crystal	space group	case	theory	remark	energy of substitution [eV]
TiSi₄C₅	#160	substitutional N on the C site (NC) (site 2 of 5), 1 in 20	LDA	doubtful: it includes the strain energy of another functional's geometry	-1.8
Be4ReGa	F-43m	Ge substituting for Ga, 1 in 8	GGA-PBE	doubtful: it includes the strain energy of another functional's geometry	0.1
CaCu₂SnSe₄	#82	substitutional Ni on the Cu site (NiCu) (site 1 of 2), 1 in 8	MACE-MPA-0 (machine-learned potential)	-	0.5
HgSe	R3m	P substituting for Se, under -1.2% of biaxial strain in the (111) plane, 1 in 16	r2SCAN+D3(BJ)-ATM	-	1.2
Sn3S2Se4	-	Ga substituting for Sn (next to 3 S and 3 Se) in a sheet, 1 in 9	SevenNet-0 (machine-learned potential)	-	0.0
NbCo₃	#194	substitutional Ti on the Nb site (TiNb), 1 in 6	rVV10	doubtful: it includes the strain energy of another functional's geometry	-0.3
YScGaN₃	#156	substitutional Pb on the Ga site (PbGa), 1 in 4	GGA-PBE	doubtful: it includes the strain energy of another functional's geometry	3.2
Nb₄Se₇Te	#156	substitutional Sb on the Nb site (SbNb) (site 4 of 4), 1 in 12	PBE+D3(BJ)	-	3.4
SiGe	#25	substitutional C on the Ge site (CGe) (site 3 of 4), 1 in 12	GGA-PBE	doubtful: it includes the strain energy of another functional's geometry	1.6
Pt₂Si₃C₃Sn₂	#156	substitutional B on the C site (BC) (next to 1 Si), 1 in 12	GGA-PBE	doubtful: it includes the strain energy of another functional's geometry	0.2
Li5CuCl6	P3m1	Cd substituting for Li (site 2 of 5), 1 in 15	LDA	doubtful: it includes the strain energy of another functional's geometry	3.9
moissanite-6H (SiC)	-	substitutional Ga on the Si site (GaSi) (site 1 of 3), 1 in 24	PET-MAD-S 1.6 (machine-learned potential)	-	1.9
AlB2-type YB2	P6/mmm	C substituting for B, 1 in 16	PW91	doubtful: it includes the strain energy of another functional's geometry	0.6
1T-HfSe2	P-3m1	Lu substituting for Hf, 1 in 9	GGA-PBE	doubtful: it includes the strain energy of another functional's geometry	0.1
Sb₄S₃Te₃	-	substitutional Sn on the Sb site (SnSb) (site 2 of 2) in a sheet, 1 in 8	optB88-vdW	doubtful	-0.1
gamma-Si3N4	Fd-3m	Ga substituting for Si (4-fold site), 1 in 12	LAK	doubtful: it includes the strain energy of another functional's geometry	3.2
BaTiO3	Amm2	Pb substituting for Ba, 1 in 8	GGA-PBE	doubtful: it includes the strain energy of another functional's geometry	3.9
MoNiP	#189	substitutional Pt on the Ni site (PtNi), 1 in 9	GGA-PBEsol	-	0.9
Nb₂AsP	#44	substitutional Si on the P site (SiP), 1 in 9	GGA-PBE	doubtful	1.4
NaCu2	Fd-3m	La substituting for Na, 1 in 8	PBEsol+SOC	doubtful: it includes the strain energy of another functional's geometry	-0.9
Co3Sn2S2	R-3m	Al substituting for Sn (6-fold site), 1 in 8	GGA-PBEsol	-	-0.3
PtMn	P4/mmm	Co substituting for Mn, 1 in 16	GGA-PBEsol	-	0.7
Al2GaN3	P3m1	Mg substituting for Al (site 1 of 4), 1 in 16	SevenNet-l3i5 (machine-learned potential)	-	2.6
HfNbC₂	#47	substitutional Ti on the Hf site (TiHf), under +0.8% of biaxial strain in the (100) plane ({110} on the underlying cubic axes), 1 in 8	PET-OMat-S (machine-learned potential)	-	0.4